Computed values

| formula | case | theory | remark | mean Ca Born charge Z* parallel to a [e] | average Born effective charge of Ca along the b axis [e] | site-averaged BEC of Ca along c [e] | mean Ti Born charge Z* parallel to a [e] | average Born effective charge of Ti along the b axis [e] | site-averaged BEC of Ti along c [e] |
|---|---|---|---|---|---|---|---|---|---|
| perovskite CaTiO$_3$:Si (1 Si_Ti per 8 f.u.) | relaxed to zero stress, P-1 symmetry, referred to the pseudocubic cell with a ≤ b ≤ c | PBEsol on r2SCAN+rVV10 geometries | not checked against measurements | 2.44 | 2.47 | 2.47 | 6.85 | 6.82 | 6.81 |